Calculated properties

formula & space group & case & functional & result \\
\hline
W$_{6}$PtAg & Pm$\bar{3}$ & - & PET-OMat-S (machine-learned potential) & lowest optical phonon at the zone centre (negative if imaginary) 62.19 cm⁻¹ \\
ZrNb$_{3}$Si$_{2}$Ge$_{2}$ & Pmm2 & at a pressure of 12 GPa & GGA-PBEsol & density of states within about 0.2 eV of the Fermi level 0.487 states/eV per atom \\